* α-cristobalite SiO2(101) with 4.9 single silanols per nm², Cl atom (bonded to Hf; accepting an H bond from O; Cl-Hf 2.37 Å; one of 2 alike) of intact adsorbed HfCl4, coverage 0.61 per nm²: r²SCAN ΔSCF on r²SCAN+rVV10 geometries (remark: not checked against measurements) Cl 2p3/2 core-level shift with respect to Hf-bound Cl in gaseous HfCl4 -1.29 eV, Cl 2p3/2 XPS shift due to initial-state effects, relative to Hf-bound Cl in HfCl4 vapor -0.52 eV, core-hole screening part of the Cl 2p3/2 CLS relative to Cl bonded to Hf in an isolated HfCl4 molecule -0.77 eV
* clean c-TaN(100) with a distorted structure, O atom (bonded to 2 H, and to Ta of the surface) of intact adsorbed H2O, coverage 0.65 per nm²: RPBE ΔSCF on r²SCAN+rVV10 geometries (remark: not checked against measurements; the thin slab distorts; the surface is metastable, as it has a lower form; the slab is probably too thin, so it may be 0.4 eV off; at best metastable, as a reacted form is lower) EB(O 1s) + Φ(adsorbate-free surface) − EB(O 1s of O bonded to 2 H in gas-phase H2O) -2.28 eV
* Ti atom inserted into amorphous Ti35Al15N50, relaxed from the largest voids, mean over sites: PBEsol on r²SCAN geometries (remark: not checked against measurements; a learned potential made the glass; the glass settled further at some sites) insertion energy relative to bulk Ti -1.63 eV
* IGZO in R3m, Fe-for-In substitution, ordered model, neutral, 5 unpaired electrons, 1e20 defects/cm³, averaged over directions: HSE06 (partly with r²SCAN force constants) + T-matrix and Boltzmann transport (remark: the same calculation in r2SCAN missed its lab check; leaves out scattering by the defect's spin or reorientation; the real, disordered material conducts heat much less well) lattice thermal conductivity κL at 300 K for a boundary mean free path of 20 nm 5.65 W m⁻¹ K⁻¹, lattice thermal conductivity κL at 300 K for a boundary mean free path of 100 nm 10.1 W m⁻¹ K⁻¹, lattice thermal conductivity κL at 300 K for a boundary mean free path of 1000 nm 17.2 W m⁻¹ K⁻¹